Benchmark for epsilon-Hf3N2

Lattice constant a
- calculated, PBE: 3.218 Å
- calculated, r²SCAN+D3(BJ): 3.199 Å
- calculated, r²SCAN: 3.209 Å
- experiment: 3.206 Å (ε, X-ray powder diffraction)

Lattice constant c
- calculated, r²SCAN: 23.31 Å
- calculated, r²SCAN+D3(BJ): 23.24 Å
- calculated, PBE: 23.33 Å
- experiment: 23.26 Å (ε, X-ray powder diffraction)